| crystal | space group | system | method | remark | overall reaction energy per atom removed [eV] |
|---|---|---|---|---|---|
| fluorinated α-Al2O3(0001), with 10.2 F per nm² | - | reaction Al* + 3 F* + 3 SiI4(g) → Al vacancy + AlI3(g) + 3 SiFI3(g) at a top Al atom (originally bonded to 3 F and 3 O), in a rebuilt form of the surface, 1.37 nm² cell | RPBE//r²SCAN+rVV10 | r2SCAN+rVV10 missed its lab check on which materials etch; the starting site has a lower form; the surface has many rebuilt forms, and lower ones may exist | 2.22 |
| bulk CuCl2 | C2/m | etch reaction CuCl2(s) + 2 NH3(g) → CuCl2(NH3)2(g) | HSE06-D3(BJ)//r²SCAN+rVV10 | only r2SCAN+rVV10 has a lab check's verdict | -0.25 |
| ZrF4(100) in the β phase | - | reaction Zr* + 4 F* + 3 Hhfac(g) → Zr vacancy + ZrF(hfac)3(g) + 3 HF(g) at a top Zr atom (originally bonded to 6 F), lateral cell area of 1.54 nm² | RPBE//r²SCAN+rVV10 | r2SCAN+rVV10 missed its lab check on which materials etch | 1.54 |
| β-ZrF4(-111) | - | reaction Zr* + 4 F* + Hhfac(g) → Zr vacancy + ZrF3(hfac)(g) + HF(g) at a top Zr atom (originally bonded to 6 F), 1.80 nm² cell | RPBE//r²SCAN+rVV10 | r2SCAN+rVV10 missed its lab check on which materials etch | 0.76 |
| fivefold site of GaF3(01-12) | - | reaction Ga* + 3 F* + 3 HI(g) → Ga vacancy + GaI3(g) + 3 HF(g) at a top Ga atom (originally bonded to 5 F), lateral cell area of 2.01 nm² | HSE06-D3(BJ)//r²SCAN+rVV10 | r2SCAN+rVV10 missed its lab check on which materials etch | 2.18 |
| AlOF (amorphous) | - | reaction Al* + 3 F* + 2 HCl(g) → Al vacancy + AlFCl2(g) + 2 HF(g) at a top Al atom (originally bonded to 4 F and 2 O), 1.39 nm² supercell with the surface rebuilt | rev-vdW-DF2//r²SCAN+rVV10 | r2SCAN+rVV10 missed its lab check on which materials etch; one site of one small amorphous model | 5.15 |
| Co(0001) (one adatom) | - | reaction Co* + 2 HCl(g) + 2 NH3(g) → CoCl2(NH3)2(g) + H2(g) at the added Co atom (originally bonded to 3 Co), lateral cell area of 1.31 nm² | RPBE//r²SCAN+rVV10 | not checked against measurements; another spin state is close in energy | -1.54 |
| NiF2(110) slab | - | reaction Ni* + 2 F* + SiCl4(g) → Ni vacancy + NiFCl(g) + SiFCl3(g) at a top Ni atom (originally bonded to 5 F), lateral cell area of 1.20 nm² | ωB97M-V//r²SCAN+rVV10 | r2SCAN+rVV10 missed its lab check on which materials etch | 4.56 |
| bulk ScF3 | Pm-3m | etch reaction ScF3(s) + 2 HI(g) → ScFI2(g) + 2 HF(g) | HSE06-D3(BJ)//r²SCAN+rVV10 | only r2SCAN+rVV10 has a lab check's verdict | 3.91 |
| alpha-AlF3 (01-12) slab with one surplus AlF3 formula unit on the surface | - | reaction Al* + 3 F* + 2 CO(g) → AlF3(CO)2(g) at the added Al atom (originally bonded to 5 F), lateral cell area of 1.92 nm² | ωB97M-V//r²SCAN+rVV10 | not checked against measurements | 2.35 |
| SnF4(001) slab | - | reaction Sn* + 4 F* + 2 HNMe2(g) → Sn vacancy + SnF2(NMe2)2(g) + 2 HF(g) at a top Sn atom (originally bonded to 6 F), lateral cell area of 1.65 nm² | rev-vdW-DF2//r²SCAN+rVV10 | r2SCAN+rVV10 missed its lab check on which materials etch | 3.99 |
| NiCl2 bulk | R-3m | etch reaction NiCl2(s) + 2 H(Me2amd)(g) → Ni(Me2amd)2(g) + 2 HCl(g) (Me2amd = N,N'-dimethylacetamidinate) | rev-vdW-DF2//r²SCAN+rVV10 | only r2SCAN+rVV10 has a lab check's verdict | 1.95 |
| YF3(010) slab | - | reaction Y* + 3 F* + 2 SiCl4(g) → Y vacancy + YFCl2(g) + 2 SiFCl3(g) at a top Y atom (originally bonded to 8 F), lateral cell area of 1.66 nm² | rev-vdW-DF2//r²SCAN+rVV10 | r2SCAN+rVV10 missed its lab check on which materials etch | 4.81 |
| CoCl2 bulk | R-3m | etch reaction CoCl2(s) + Hhfac(g) → CoCl(hfac)(g) + HCl(g) | RPBE//r²SCAN+rVV10 | only r2SCAN+rVV10 has a lab check's verdict | 0.64 |
| bixbyite-structure Y2O3(111) fluorinated to 3.1 F per nm² | - | reaction Y* + 3 F* + HCl(g) → Y vacancy + YF2Cl(g) + HF(g) at a top Y atom (originally bonded to 3 O and 3 F), lateral cell area of 1.94 nm² | rev-vdW-DF2//r²SCAN+rVV10 | r2SCAN+rVV10 missed its lab check on which materials etch | 7.93 |
| clean MgO(100) slab | - | reaction Mg* + 2 HCl(g) + PMe3(g) → Mg vacancy holding 2 H + MgCl2(PMe3)(g) at a top Mg atom (originally bonded to 5 O), lateral cell area of 1.41 nm² | HSE06-D3(BJ)//r²SCAN+rVV10 | not checked against measurements | 0.06 |
| ZnCl2 bulk | Pna21 | etch reaction ZnCl2(s) + 2 PMe3(g) → ZnCl2(PMe3)2(g) | ωB97M-V//r²SCAN+rVV10 | only r2SCAN+rVV10 has a lab check's verdict | -0.44 |
| InF3 bulk | R-3c | etch reaction InF3(s) + 3 C2H6(g) → In(C2H5)3(g) + 3 HF(g) | rev-vdW-DF2//r²SCAN+rVV10 | only r2SCAN+rVV10 has a lab check's verdict | 5.66 |
| F-terminated β-Ga2O3(010) (11.6 F/nm²) | - | reaction Ga* + 3 F* + iPrOH(g) → Ga vacancy + GaF2(OiPr)(g) + HF(g) at a top Ga atom (originally bonded to 3 F and 2 O), lateral cell area of 1.37 nm² | r²SCAN+rVV10 | this method missed its lab check on which materials etch; the surface is metastable, as it has a lower form | 5.09 |
| LaCl3 bulk | P63/m | etch reaction LaCl3(s) + pyridine(g) → LaCl3(py)(g) (py = pyridine) | RPBE//r²SCAN+rVV10 | only r2SCAN+rVV10 has a lab check's verdict | 0.47 |
| fluorinated monoclinic HfO2(-111) surface at a F coverage of 18.3 nm⁻² | - | reaction Hf* + 4 F* + 2 Si(CH3)3(OCH3)(g) → Hf vacancy + HfF2(OCH3)2(g) + 2 SiF(CH3)3(g) at a top Hf atom (originally bonded to already come out onto the surface, 6.3 Å from its site, and has 6 F), 1.31 nm² supercell with the surface rebuilt | r²SCAN+rVV10 | this method missed its lab check on which materials etch; the surface has many rebuilt forms, and lower ones may exist; the surface is metastable, as it has a lower form | 2.57 |
| In2O3 bulk | Ia-3 | etch reaction 1/2 In2O3(s) + 3 HCl(g) + DME(g) → InCl3(DME)(g) + 1.5 H2O(g) (DME = 1,2-dimethoxyethane) | rev-vdW-DF2//r²SCAN+rVV10 | only r2SCAN+rVV10 has a lab check's verdict; the last uptake includes an O atom's return to its site | -1.41 |
| a-HfO2 surface, F surface density 6.7 nm⁻² | - | reaction Hf* + 4 F* + 2 SiCl4(g) → Hf vacancy + HfF2Cl2(g) + 2 SiFCl3(g) at a top Hf atom (originally bonded to 5 F and 1 O), lateral cell area of 1.19 nm² | HSE06-D3(BJ)//r²SCAN+rVV10 | r2SCAN+rVV10 missed its lab check on which materials etch; one patch of a glass that a learned potential made; the surface is metastable, as it has a lower form | 3.36 |
| bulk ZnO | P63mc | etch reaction ZnO(s) + 2 CH3COOH(g) → Zn(CH3COO)2(g) + H2O(g) | RPBE//r²SCAN+rVV10 | only r2SCAN+rVV10 has a lab check's verdict | 0.18 |
| ZnF2(110) slab | - | reaction Zn* + 2 F* + 2 HNMe2(g) → Zn vacancy + Zn(NMe2)2(g) + 2 HF(g) at a top Zn atom (originally bonded to 5 F), lateral cell area of 1.65 nm² | RPBE//r²SCAN+rVV10 | r2SCAN+rVV10 missed its lab check on which materials etch | 3.19 |
| bulk MgCl2 | R-3m | etch reaction MgCl2(s) + 2 HNMe2(g) → Mg(NMe2)2(g) + 2 HCl(g) | r²SCAN+rVV10 | - | 6.04 |
| La2O3 bulk | P-3m1 | etch reaction 1/2 La2O3(s) + 3 HCOOH(g) → La(HCOO)3(g) + 1.5 H2O(g) | rev-vdW-DF2//r²SCAN+rVV10 | only r2SCAN+rVV10 has a lab check's verdict | 0.14 |
| bulk MnCl2 | R-3m | etch reaction MnCl2(s) + pyridine(g) → MnCl2(py)(g) (py = pyridine) | r²SCAN+rVV10 | - | 1.02 |
| crystalline Cu | Fm-3m | etch reaction Cu(s) + 2 H(Me2amd)(g) → Cu(Me2amd)2(g) + H2(g) (Me2amd = N,N'-dimethylacetamidinate) | RPBE//r²SCAN+rVV10 | only r2SCAN+rVV10 has a lab check's verdict | 2.05 |
| MgF2(110) slab | - | reaction Mg* + 2 F* + 2 NH3(g) → Mg vacancy + MgF2(NH3)2(g) at a top Mg atom (originally bonded to 5 F), lateral cell area of 1.58 nm² | RPBE//r²SCAN+rVV10 | not checked against measurements | 2.57 |
| LiF(100) | - | reaction Li* + F* + 2 NH3(g) → Li vacancy + LiF(NH3)2(g) at a top Li atom (originally bonded to 5 F), 1.18 nm² cell | HSE06-D3(BJ)//r²SCAN+rVV10 | not checked against measurements | 2.57 |